When the reaction O-H* + Hf(NMe2)4 → O-Hf(NMe2)3* + HNMe2 (Hf(NMe2)4 = tetrakis(dimethylamido)hafnium) at a full inhibitor layer of p-toluidine (bound by toluidine + OH* → C7H8N* + H2O; 4.2 per nm²), less one molecule per cell, on a-HfO<sub>2</sub> slab with 6.7 surface OH per nm² (1.19 nm² cell, gas at 10 Pa) is calculated with transition-state theory on optB88-vdW//r2SCAN+rVV10 (remark: not checked against measurements; from a constrained structure, not a true saddle; one patch of a glass that a learned potential made; with estimated vibrations), the log10 of the site-normalised net rate (s⁻¹) at 150 °C, parallel reactions not considered is -27.3, the log10 of the site-normalised net rate (s⁻¹) at 250 °C, parallel reactions not considered is -23.1 and the log10 of the site-normalised net rate (s⁻¹) at 350 °C, parallel reactions not considered is -20.3.